Calculated properties

A (11-20)-oriented surface of AgMnSe2 in R3m, rhombohedral (5.5 Å film) was studied in PET-OMat-S (machine-learned potential) (remark: not the ground state), where its surface energy equals 0.25 J/m².

A (110)-oriented surface of GaRu3Ti2 in P4/mmm, tetragonal (8.6 Å film) was studied in r2SCAN+SOC (remark: doubtful: it includes the strain energy of another functional's geometry), where its surface energy equals 2.52 J/m².

Within HSE, a (100)-oriented surface of AlB2Fe2 in P4/mbm, tetragonal (8.3 Å film) (remark: doubtful: it includes the strain energy of another functional's geometry) is found to have a surface energy of 2.81 J/m².

Within r²SCAN, a (101)-oriented surface of I4SeTl2 in I4/mmm, tetragonal (5.9 Å film) is found to have a surface energy of 0.07 J/m².

A (001)-oriented surface of Ga4O8Si in C2/m, monoclinic (15.1 Å film) was studied in HSE, where its surface energy equals 1.46 J/m².

A (100)-oriented surface of PtRh2 in Pnma, orthorhombic (10.8 Å film) was studied in PET-OMat-S (machine-learned potential), where its surface energy equals 2.23 J/m².

A (110)-oriented surface of Cl2LiO4Sb3 in Amm2, orthorhombic (3.7 Å film) was studied in GGA-PBEsol, where its surface energy equals 0.38 J/m².

Within vdW-DF3-opt1, a (100)-oriented surface of AgAlHg2S4 in I-42m, tetragonal (14.4 Å film) (remark: doubtful: it includes the strain energy of another functional's geometry) is found to have a surface energy of 0.50 J/m².